Calculated properties

Within DFT-HSE06, a complex of N on the C site and an interstitial N atom (N_C–N_i) in 4H-SiC (space group P6_3mc, No. 186) (4H host, nearly Cs-symmetric S = 1/2 center at the carbon k site, net charge +1) is found to have a summed spin population Σρ(C) of 0.80 electrons, a summed spin population Σρ(N) of 0.08 electrons and a summed spin population Σρ(Si) of 0.12 electrons.